Computed values

Compound  Space group  Case  Theory  Result
Ti4Mo  I4/m  (100) surface, 3.6 Å film  PBEsol  electronic density of states near the Fermi level (within about 0.2 eV) 2.102 states/eV per atom
FeCoPt  I4mm  (110) surface, 7.6 Å film  PBEsol  electronic density of states near the Fermi level (within about 0.2 eV) 1.195 states/eV per atom; spin polarization near the Fermi level -56.68 %; maximum local spin moment 2.988 Bohr magnetons
CoPt3  -  slab cut parallel to the (111) plane, about 11 Å thick, with Zn for the outermost Co  HSE06  electronic density of states near the Fermi level (within about 0.2 eV) 0.518 states/eV per atom; spin polarization near the Fermi level 5.51 %; maximum local spin moment 2.534 Bohr magnetons
ScAgSn  P63mc  (10-10) surface, 11.8 Å film  LDA  electronic density of states near the Fermi level (within about 0.2 eV) 0.574 states/eV per atom